Calculated properties

According to rev-vdW-DF2, atomic C adsorbed on Al-terminated γ-TiAl(110) precovered with 13.9 N per nm² (slab cell with a surface area of 1.37 nm²) (remark: the surface itself rearranges; the layer rearranges into a higher form than its reference, and a lower one may exist; the layer has a lower arrangement that the search missed; may include a further rebuilding of the surface) has a closest C(ads)–Ti(surf) contact of 2.06 Å and a closest C(ads)–Al(surf) contact of 2.11 Å.